{"compound": "amorphous InGaZnO4", "system": "In atom (with a share of the trapped electrons; neighbours O at 2.11, 2.16 and 2.34 Å; nearest metal Ga at 2.62 Å; 1.58 Å from the defect) at an O vacancy (charge 0; the missing O was bonded to 1 In, 1 Ga and 1 Zn; nearest metals In at 1.6 Å, Ga at 1.6 Å, Zn at 2.7 Å, Zn at 3.1 Å and Ga at 3.4 Å)", "method": "HSE06 ΔSCF on r2SCAN geometries", "remark": "not checked against measurements; a learned potential made the glass", "XPS chemical shift ΔEb of the In 3d level relative to its mean in the defect-free film [eV]": -0.14}